First-principles data

1. O₂Si≡Si• centre near the SiO<sub>2</sub>/Si(111) interface, 1.4 Å into the amorphous SiO2 from interface 1, total charge 0, reaction: Si• + NH3 → Si-NH2 + H: RPBE (remark: one path at one site in one model; the released atom ends up bonded, not free; an end point may not be fully relaxed; more than one step, with one saddle converged; not checked against measurements) apparent activation energy relative to the separated neutral dangling bond and gas-phase NH<sub>3</sub> 0.72 eV
2. a Si dangling bond (backed by one Ge, one O and one Si) near the interface of HfO2/SiO2 on Si0.75Ge0.25(001) strained to Si, 0.6 Å into the Si0.75Ge0.25 from interface 1, the upper (001) face of Si0.75Ge0.25 against SiO2, total charge 0, reaction: Si• + NH3 → Si-NH2 + H: hybrid DFT (HSE06) (remark: one path at one site in one model; the bonds that change differ from those named; the released atom ends up bonded, not free; not checked against measurements) apparent activation energy relative to the separated neutral dangling bond and gas-phase NH<sub>3</sub> 0.59 eV
3. gallium dangling bond back-bonded to three nitrogen atoms near the interface of Al<sub>2</sub>O<sub>3</sub> with the (0001) surface of Al<sub>0.25</sub>Ga<sub>0.75</sub>N, 0.9 Å into the Al0.25Ga0.75N from interface 1, the Ga face, (0001), of Al0.25Ga0.75N against Al2O3, total charge 0, reaction: Ga• + NH3 → Ga-NH2 + H: DFT (r2SCAN) (remark: one path at one site in one model; the released atom ends up bonded, not free; not checked against measurements) apparent activation energy relative to the separated neutral dangling bond and gas-phase NH<sub>3</sub> 2.03 eV, formation energy of the final state from the neutral dangling bond and gas-phase NH<sub>3</sub> 1.64 eV
4. •Si≡Si3 defect near the HfO<sub>2</sub>/Si(001) interface, 0.7 Å into the Si from interface 2, the lower (001) face of Si against HfO2, total charge 0, reaction: Si• + NH3 → Si-NH2 + H: r²SCAN+rVV10 (remark: one path at one site in one model; the released atom ends up bonded, not free; more than one step, with one saddle converged; not checked against measurements) apparent activation energy relative to the separated neutral dangling bond and gas-phase NH<sub>3</sub> 0.09 eV